Calculations on GdPt2Ga5 (Immm) with r²SCAN yield a density of 10.37 g/cc, an energy relative to competing phases of 69 meV/atom, a crystal binding energy relative to isolated atoms of 4.39 eV/atom and a density of states at the Fermi level of 0.28 per eV per atom. Calculations on tantalum(IV) oxide (TaO2) (P2_1/c) (compare: mixture) with PBEsol against the same mixture yield an energy above the competing phase assemblage at the GGA-PBEsol level of 29 meV/atom.